DFT results

Within MACE-MPA-0 (machine-learned potential), β-quartz SiO2 (-1.5% biaxial strain in the (10-10) plane) is found to have an elastic strain energy of 4.242 meV per atom and a mean in-plane stress σ_∥ (positive = tensile) of -3.241 GPa.

ZnMgO2 [I41/amd] (-0.5% uniaxial strain along [100]) was studied in PET-OMAD-S (machine-learned potential), where its elastic strain energy equals 0.140 meV per atom and its stress along the uniaxial loading direction (positive for tension) equals -0.972 GPa.